First-principles data

Crystal & Space group & Functional & Result \\
\hline
Ba$_{2}$IrSi & P$\bar{3}$m1 & DFT-r2SCAN & bare conduction-electron plasma energy E$_{p}$ 3.35 eV; minimum unscreened plasma energy over polarizations 1.83 eV; lowest plasmon excitation energy 8.89 eV; total solar absorptance of an opaque surface 58 %; visible light transmission (VLT) through a 10 nm film 38 %; width of the photon-energy range with hyperbolic dispersion 0.20 eV \\
Sr$_{3}$Ni$_{2}$Cu$_{4}$P$_{6}$ & Immm & DFT-r2SCAN & bare conduction-electron plasma energy E$_{p}$ 3.70 eV; minimum unscreened plasma energy over polarizations 3.17 eV; lowest plasmon excitation energy 16.02 eV; plasmonic figure of merit −ε′/ε″ at 633 nm 0.27; total solar absorptance of an opaque surface 48 %; visible light transmission (VLT) through a 10 nm film 56 % \\
Sr2Au2Sn3 & Cmcm & DFT-r2SCAN & bare conduction-electron plasma energy E$_{p}$ 3.53 eV; minimum unscreened plasma energy over polarizations 2.76 eV; lowest plasmon excitation energy 11.62 eV; total solar absorptance of an opaque surface 47 %; visible light transmission (VLT) through a 10 nm film 23 %; width of the photon-energy range with hyperbolic dispersion 0.00 eV \\
CaCu$_{8}$In$_{3}$ & R3m & DFT-r2SCAN & bare conduction-electron plasma energy E$_{p}$ 4.70 eV; minimum unscreened plasma energy over polarizations 4.65 eV; lowest plasmon excitation energy 12.46 eV; plasmonic figure of merit −ε′/ε″ at 633 nm 0.46; total solar absorptance of an opaque surface 32 %; visible light transmission (VLT) through a 10 nm film 20 % \\
CaMg$_{3}$Cu$_{2}$ & P6/mmm & DFT-r2SCAN & bare conduction-electron plasma energy E$_{p}$ 5.26 eV; minimum unscreened plasma energy over polarizations 4.35 eV; lowest plasmon excitation energy 10.70 eV; plasmonic figure of merit −ε′/ε″ at 633 nm 1.9; total solar absorptance of an opaque surface 18 %; visible light transmission (VLT) through a 10 nm film 40 % \\
Ba$_{2}$PdIn$_{7}$ & P$\bar{4}$m2 & DFT-r2SCAN & bare conduction-electron plasma energy E$_{p}$ 4.14 eV; minimum unscreened plasma energy over polarizations 3.07 eV; lowest plasmon excitation energy 10.54 eV; plasmonic figure of merit −ε′/ε″ at 633 nm 0.27; total solar absorptance of an opaque surface 39 %; visible light transmission (VLT) through a 10 nm film 23 % \\
Y$_{2}$Pt$_{2}$Ag & P4/mbm & DFT-r2SCAN & bare conduction-electron plasma energy E$_{p}$ 3.93 eV; minimum unscreened plasma energy over polarizations 3.68 eV; lowest plasmon excitation energy 10.33 eV; plasmonic figure of merit −ε′/ε″ at 633 nm 0.34; total solar absorptance of an opaque surface 40 %; visible light transmission (VLT) through a 10 nm film 37 % \\
ordered SrMg$_{0.5}$Zn$_{1.5}$ & Imm2 & DFT-r2SCAN & bare conduction-electron plasma energy E$_{p}$ 4.75 eV; minimum unscreened plasma energy over polarizations 4.62 eV; lowest plasmon excitation energy 10.19 eV; plasmonic figure of merit −ε′/ε″ at 633 nm 1.3; total solar absorptance of an opaque surface 26 %; visible light transmission (VLT) through a 10 nm film 47 % \\
BaGaSbF & P4/nmm & r²SCAN+rVV10 & bare conduction-electron plasma energy E$_{p}$ 4.39 eV; minimum unscreened plasma energy over polarizations 1.12 eV; lowest plasmon excitation energy 1.36 eV; interband threshold energy E$_{ib}$ 1.39 eV; width of the transparency window above the plasmon 0.03 eV; total solar absorptance of an opaque surface 58 % \\
Ti$_{3}$ZnC & Cmcm & DFT-r2SCAN & bare conduction-electron plasma energy E$_{p}$ 3.06 eV; minimum unscreened plasma energy over polarizations 1.87 eV; lowest plasmon excitation energy 17.20 eV; total solar absorptance of an opaque surface 48 %; visible light transmission (VLT) through a 10 nm film 31 %; width of the photon-energy range with hyperbolic dispersion 0.00 eV \\
La$_{3}$Cu$_{3}$Zn$_{8}$ & Immm & DFT-r2SCAN & bare conduction-electron plasma energy E$_{p}$ 3.53 eV; minimum unscreened plasma energy over polarizations 2.87 eV; lowest plasmon excitation energy 12.71 eV; plasmonic figure of merit −ε′/ε″ at 633 nm 0.47; total solar absorptance of an opaque surface 33 %; visible light transmission (VLT) through a 10 nm film 24 % \\
LaMnNi$_{2}$ & R$\bar{3}$m & DFT-r2SCAN & bare conduction-electron plasma energy E$_{p}$ 3.09 eV; lowest plasmon excitation energy 8.85 eV; plasmonic figure of merit −ε′/ε″ at 633 nm 0.10; total solar absorptance of an opaque surface 41 %; visible light transmission (VLT) through a 10 nm film 23 %; ⟨ε$_{2}$^inter⟩ (800–2500 nm) 37 \\
YPd$_{2}$Ge$_{2}$ & I4/mmm & DFT-r2SCAN & bare conduction-electron plasma energy E$_{p}$ 5.49 eV; minimum unscreened plasma energy over polarizations 4.63 eV; lowest plasmon excitation energy 14.74 eV; plasmonic figure of merit −ε′/ε″ at 633 nm 0.40; total solar absorptance of an opaque surface 41 %; visible light transmission (VLT) through a 10 nm film 45 % \\
LiIr$_{5}$Be$_{6}$ & Immm & DFT-r2SCAN & bare conduction-electron plasma energy E$_{p}$ 5.54 eV; minimum unscreened plasma energy over polarizations 4.71 eV; plasmonic figure of merit −ε′/ε″ at 633 nm 0.04; total solar absorptance of an opaque surface 39 %; visible light transmission (VLT) through a 10 nm film 27 %; width of the photon-energy range with hyperbolic dispersion 0.00 eV \\
In$_{5}$SnBi$_{2}$ & Pbam & r²SCAN+rVV10 & bare conduction-electron plasma energy E$_{p}$ 6.25 eV; minimum unscreened plasma energy over polarizations 5.76 eV; lowest plasmon excitation energy 11.57 eV; plasmonic figure of merit −ε′/ε″ at 633 nm 1.3; total solar absorptance of an opaque surface 16 %; visible light transmission (VLT) through a 10 nm film 12 % \\
Cu$_{3}$Ag & Cmmm & DFT-r2SCAN & bare conduction-electron plasma energy E$_{p}$ 8.74 eV; minimum unscreened plasma energy over polarizations 8.54 eV; lowest plasmon excitation energy 8.93 eV; plasmonic figure of merit −ε′/ε″ at 633 nm 1.7; total solar absorptance of an opaque surface 18 %; visible light transmission (VLT) through a 10 nm film 44 % \\